- VSeCl in P21/m: DFT (LDA) (remark: doubtful: the result may owe much to the strain of another method's geometry) electronic density of states near the Fermi level (within about 0.4 eV) 0.635 states/eV per atom, spin polarisation near the Fermi level -6.07 %, maximum spin magnetic moment on a single atom 0.202 Bohr magnetons
- Cd2HgZnSe3S in Pmm2: Stillinger-Weber (force field) compression modulus 61 GPa
- Zr4AsO2S in P-6m2: DFT (r2SCAN) formation energy -1.91 eV/atom
- W5Al intermetallic in P4/mmm: PET-OMat-S (machine-learned potential) formation energy 0.07 eV/atom
- KYO2 in P63/mmc: DFT (r2SCAN) formation energy -3.07 eV/atom
- TiNb3C4 (titanium niobium carbide) in Pm-3m: DFT (PBEsol) min. optical phonon freq. at Γ (imag. as negative) 218.9 cm^-1
- Cs2AuAs in Cmcm, +1.5% biaxial strain in the (001) plane, other dimensions held: DFT (PBEsol) (remark: doubtful) direction-averaged optical dielectric constant 7.451, directionally averaged long-wavelength refractive index 2.730
- SrMoO3 (strontium molybdenum oxide) in C2/m: TPSS (remark: doubtful: it includes the strain energy of another functional's geometry) formation energy -2.43 eV/atom [measured: SrMoO3 (Pm-3m): formation enthalpy = -306 kcal/mol, or -2.65 eV/atom (298 K)]